First-principles data

Formula	Case	Functional	Remark	Result
bare β-Ga2O3(010)	ligand transfer O* + Hhfac → O-H* + hfac*, which hands hfac to a top Ga atom (originally bonded to 3 O), 1.37 nm² cell	rev-vdW-DF2//r²SCAN+rVV10	not checked against measurements; the surface is metastable, as it has a lower form	reaction energy (from the separated reactants to the product) -2.51 eV; reaction energy (from the separated reactants to the product, in the surface's lowest form found) -2.60 eV
otherwise H-covered Si(110)	reaction Si2H5* + H* → SiH2* + SiH4(g) (elimination from an adsorbed fragment; the group's SiH3 leaves with the other site's H, and its Si atom bonds to that site) at two bonded surface atoms (Si-Si2H5 and Si-H), 1.25 nm² cell	r²SCAN+rVV10	not checked against measurements	reaction energy (to the separated products) 1.67 eV; reaction energy (to the adsorbed products, before desorption) 1.51 eV; desorption energy of the gaseous product 0.16 eV
TaNCl₃(ads) → TaNCl₂(ads) + Cl(ads) on ε-TaN(101̄1) (N termination)	-	rev-vdW-DF2	this method puts whole depositions too far uphill	reaction energy (each species adsorbed separately) -0.69 eV
bare Pt(111)	reaction MoO2Cl2 → MoO2Cl* + Cl* at a full inhibitor layer of butanethiol (bound by BuSH → C4H9S* + ½ H2; 5.4 per nm²), 1.67 nm² cell	optB88-vdW//r²SCAN+rVV10	not checked against measurements	reaction energy (from the separated reactants to the adsorbed products) 0.82 eV
amorphous Al₂O₃ film surface with an areal OH density of 7.2/nm²	reaction imidazole → N2C3H3* + H* (by N-H scission), slab cell with a surface area of 1.11 nm²	rev-vdW-DF2//r²SCAN+rVV10	not checked against measurements; one patch of a glass that a learned potential made; the product is barely a minimum; the slab has a lower form	reaction energy (from the separated reactants to the adsorbed products) 0.36 eV
dissociation of adsorbed NH₂ into adsorbed NH and H on Ru(101̄1)	-	RPBE//rev-vdW-DF2	not checked against measurements	reaction energy (each species adsorbed separately) -0.46 eV
reaction MoH2Cp2* → MoHCp2* + H* on Mo(321)	-	RPBE//rev-vdW-DF2	this method puts whole depositions too far uphill	reaction energy (each species adsorbed separately) -0.83 eV
loss of one H atom from adsorbed Si₃H₈ to the surface, forming SiH₃SiHSiH₃* and H*, on Si-terminated MoSi₂(112) in the tetragonal phase	-	optB88-vdW//rev-vdW-DF2	not checked against measurements	reaction energy (each species adsorbed separately) -1.20 eV
reaction SiI* → I* + Si* on Si/Ti-terminated C54-TiSi2(131) (axes a < b < c)	-	r²SCAN+rVV10//rev-vdW-DF2	not checked against measurements; the surface itself rearranges	reaction energy (each species adsorbed separately) -1.14 eV
the reaction Mo(C6H6)* → Mo(cyclo[CCHCHCHCHCH])* + H* on Si-terminated Mo3Si(110)	-	r²SCAN+rVV10//rev-vdW-DF2	this method puts whole depositions too far uphill	reaction energy (each species adsorbed separately) 0.52 eV
OH-containing amorphous SiO₂ (OH/Si molar ratio 1/6, cell composition Si₃₆O₇₅H₆)	reaction Si-OH + NH3 → Si-NH2 + H2O of one molecule with one Si-OH bond, min. found across such bonds	rev-vdW-DF2 on r²SCAN+rVV10 geometries	the same calculation in r2SCAN+rVV10 missed its lab check on reaction energies; the glass is a bond-switching model	reaction energy (from the free gas and the empty glass, with the by-product removed to the gas, negative if favourable) 0.35 eV
bare tungsten(110)	reaction C6H6N* + NH3 → aniline + NH2* at a full inhibitor layer of aniline (bound by aniline → C6H6N* + ½ H2; 2.0 per nm²), slab cell with a surface area of 1.48 nm²	optB88-vdW//r²SCAN+rVV10	r2SCAN+rVV10 missed its lab check on layers' densities and losses; the reference surface relaxed to a lower form	reaction energy (from the separated reactants to the adsorbed products) -0.17 eV; reaction energy (from the separated reactants to the separated products) 1.24 eV; desorption energy of the gaseous product 1.41 eV
the reaction CH2CH(CH2)O* → CH2CH(CH)O* + H* on Rh(211)	-	r²SCAN+rVV10//rev-vdW-DF2	not checked against measurements; the slab's lower magnetic state isn't used	reaction energy (each species adsorbed separately) -0.56 eV
the reaction Ti(NH2)F2* → Ti(NH)F2* + H* on N/Ti-terminated TiN(100)	-	rev-vdW-DF2	this method puts whole depositions too far uphill	reaction energy (each species adsorbed separately) 0.46 eV
otherwise H-covered GaN(0001)-2×2 with N adatoms	reaction C2H5* + H* → C2H6(g) (recombinative desorption) at an adatom and the nearest rest atom (N-C2H5 and Ga-H), 1.05 nm² cell	RPBE//r²SCAN+rVV10	not checked against measurements; the reference surface relaxed to a lower form	reaction energy (to the separated products) 1.43 eV; reaction energy (to the adsorbed products, before desorption) 1.66 eV; desorption energy of the gaseous product -0.24 eV
surface reaction CCH₂CH₂CCCH₂CHC* + O* ⟶ CCH₂CH₂CCCHCHC* + OH* on the Ir(111) slab	-	RPBE//rev-vdW-DF2	not checked against measurements	reaction energy (each species adsorbed separately) 0.22 eV
amorphous MoO3 with 4.1 OH per nm² (a model of molybdenum's native oxide)	reaction Ru(dmbd)(CO)3 → C9H9O3Ru* + H* (by C-H scission; Ru(dmbd)(CO)3 = tricarbonyl(2,3-dimethylbutadiene)ruthenium), 1.46 nm² cell	rev-vdW-DF2//r²SCAN+rVV10	not checked against measurements; one patch of a glass that a learned potential made	reaction energy (from the separated reactants to the adsorbed products) -0.50 eV
Al(CH₃)I₂* → AlI₂* + CH₃* on Al-terminated Al₃Ti(110)	-	r²SCAN+rVV10//rev-vdW-DF2	this method puts whole depositions too far uphill	reaction energy (each species adsorbed separately) 0.28 eV
surface reaction RhCl(CO)₂(a) → RhCl(CO)(a) + CO(a) on Si-terminated MnP-structured RhSi(011) (axes b < a < c)	-	optB88-vdW//rev-vdW-DF2	this method puts whole depositions too far uphill	reaction energy (each species adsorbed separately) 0.07 eV
amorphous TiO₂ film surface with an areal OH density of 4.1/nm²	reaction [C6H6N]* + Ru(tmm)(CO)3 → [C6H6N]Ru(tmm)(CO)2* + CO (Ru(tmm)(CO)3 = tricarbonyl(trimethylenemethane)ruthenium) at a full inhibitor layer of aniline (bound by aniline + OH* → C6H6N* + H2O; 2.7 per nm²), less one molecule per cell,, slab cell with a surface area of 1.46 nm²	r²SCAN+rVV10	not checked against measurements; one patch of a glass that a learned potential made	reaction energy (from the separated reactants to the adsorbed products) 0.37 eV; reaction energy (from the separated reactants to the separated products) 0.49 eV
surface reaction CH₃CH_ads → CH₃_ads + CH_ads at the Al/Ni-terminated (110) surface of NiAl	-	optB88-vdW//rev-vdW-DF2	not checked against measurements	reaction energy (each species adsorbed separately) 0.09 eV
bond-breaking step that turns adsorbed AlBrCl into adsorbed AlCl plus bromine adatom on Al/Sc-terminated Al₃Sc(111)	-	rev-vdW-DF2	this method puts whole depositions too far uphill	reaction energy (each species adsorbed separately) -0.15 eV
the reaction Cu(CF3C(O)CC(CF3)O)(hfac)* → Cu(hfac)* + CF3C(O)CC(CF3)O* on Al-terminated θ-CuAl2(001)	hfac: hexafluoroacetylacetonate	rev-vdW-DF2	this method puts whole depositions too far uphill	reaction energy (each species adsorbed separately) -0.98 eV
reaction chd* → cyclo[CH2CHCHCHCHCH]* + H* on Si-terminated Mo5Si3(110)	chd: 1,3-cyclohexadiene	r²SCAN+rVV10//rev-vdW-DF2	not checked against measurements	reaction energy (each species adsorbed separately) 0.19 eV
Al₂SiO₅ glass	reaction Si-O + HF → Si-F + H-O of one molecule with one Si-O bond, min. found across such bonds	r²SCAN+rVV10	this method missed its lab check on reaction energies; a learned potential made the glass; the search is unsure in glasses with a metal	reaction energy (from the free gas and the empty glass, negative if favourable) -1.21 eV
β-Si3N4(0001) with 6.0 OH and 6.0 NH per nm²	reaction O-H* + Mo(C6H6)2 → O-Mo(C6H6)(C6H6·H)*, 1.50 nm² cell	optB88-vdW//r²SCAN+rVV10	not checked against measurements; a structure isn't fully relaxed; the slab has a lower form	reaction energy (from the separated reactants to the adsorbed products) -0.46 eV
amorphous HfO₂ film surface with an areal OH density of 6.7/nm²	reaction C6H6N* + H* → aniline at a full inhibitor layer of aniline (bound by aniline + OH* → C6H6N* + H2O; 4.2 per nm²), slab cell with a surface area of 1.19 nm²	HSE06-D3(BJ)//r²SCAN+rVV10	r2SCAN+rVV10 missed its lab check on layers' densities and losses; one patch of a glass that a learned potential made; other bonds change too	reaction energy (to the separated products) 1.26 eV; desorption energy of the gaseous product 1.62 eV
bond-breaking step that turns adsorbed SiF₂I₂ into adsorbed SiF₂I plus iodine adatom on Ni/Si-terminated NiSi(111)	-	rev-vdW-DF2	not checked against measurements	reaction energy (each species adsorbed separately) -1.69 eV
the reaction Co(Cp)* → Co(cyclo[CCHCHCHCH])* + H* on Co/Si-terminated CoSi(100)	-	r²SCAN+rVV10//rev-vdW-DF2	this method puts whole depositions too far uphill; the slab's lower magnetic state isn't used	reaction energy (each species adsorbed separately) 0.63 eV
H-covered Si(001)-2×1, with its top three layers of Ge	reaction H* + H* → H2(g) (recombinative desorption) at neighbouring atoms of two dimers in one row (Ge-H and Ge-H), 2.36 nm² cell	rev-vdW-DF2//r²SCAN+rVV10	not checked against measurements	reaction energy (to the separated products) 1.20 eV
surface decomposition of SiI₂OCH₃* to SiIOCH₃* + I* on the Si termination of NbSi₂(101̄2)	-	optB88-vdW//rev-vdW-DF2	not checked against measurements; the surface itself rearranges	reaction energy (each species adsorbed separately) -0.38 eV
dissociation of adsorbed CH₃CH₂I into adsorbed CH₃CHI and H on Cu(111)	-	optB88-vdW//rev-vdW-DF2	not checked against measurements	reaction energy (each species adsorbed separately) 0.74 eV